Ni2SeClO3F (P2_12_12_1, #19) (temperature: 300) was studied in Boltzmann equation in PET-OMat, on a structure that the potential relaxed and DFT didn't, where its share of the lattice thermal conductivity that is tunnelling between modes at 300 K by the Boltzmann equation in a learned potential equals 23.37 %, its share of the heat-carrying phonons' scattering that is by four-phonon collisions at 300 K by the Boltzmann equation in a learned potential equals 9.8 %, its free path beyond which half of the heat is carried at 300 K by the Boltzmann equation in a learned potential equals 13.3 nm, its lattice thermal conductivity along a at 300 K by the Boltzmann equation in a learned potential equals 2.00 W/(m K), its lattice thermal conductivity along b at 300 K by the Boltzmann equation in a learned potential equals 1.69 W/(m K) and its lattice thermal conductivity along c at 300 K by the Boltzmann equation in a learned potential equals 1.24 W/(m K). Ca4HgO5 (R-3m, #166) (temperature: 300) was studied in Boltzmann equation in PET-MAD, on a structure that the potential relaxed and DFT didn't, where its mean lattice thermal conductivity at 300 K by the Boltzmann equation in a learned potential equals 8.04 W/(m K), its lattice thermal conductivity in its best direction at 300 K by the Boltzmann equation in a learned potential equals 9.92 W/(m K), its lattice thermal conductivity in its worst direction at 300 K by the Boltzmann equation in a learned potential equals 4.30 W/(m K), its ratio of the best direction's lattice thermal conductivity to the worst's at 300 K by the Boltzmann equation in a learned potential equals 2.31, its mean lattice thermal conductivity with one isotope of each element at 300 K by the Boltzmann equation in a learned potential equals 8.19 W/(m K) and its mean width of the phonons, as a share of their frequency, at 300 K by the Boltzmann equation in a learned potential equals 2.01 %. Within HSE06+D3, titanyl chloride (TiOCl2) (P6_3/mmc, #194) is found to have a computed band gap of 1.26 eV. Within r2SCAN meta-GGA, TiBeSi (P-6m2) is found to have an energy of formation of -0.55 eV/atom. Pb3SbTe2 (Immm, #71) was studied in r2SCAN+rVV10, where its width of the hyperbolic range of photon energy equals 0.21 eV, its chroma C* equals 5, its lightness L* equals 86, its redness a* equals -3, its yellowness b* equals -4 and its least plasma energy over polarisations equals 2.95 eV. 3R-TaS2 (R3m) (wavelength: 633, thickness: 10) was studied in r2SCAN meta-GGA, where its least plasma energy over polarisations equals 0.56 eV, its ratio of the second-greatest to the greatest of the three principal plasma energies equals 1, its width of the clear window above the lowest plasmon equals 0.80 eV, its reflectance at 633 nm equals 22 %, its plasmonic quality −ε1/ε2 at 633 nm equals 0.00 and its lightness L* equals 55. Within r2SCAN+rVV10, CsBa3 (Fm-3m, #225) is found to have a volume of 70.7 Å³/atom. Within r2SCAN meta-GGA, Ti3Mo4C7 (R-3m, #166) is found to have a logarithmic mean energy of the phonons that couple in r2SCAN of 42.6 meV and a product of λ and the phonons' mean square energy in r2SCAN of 622 meV².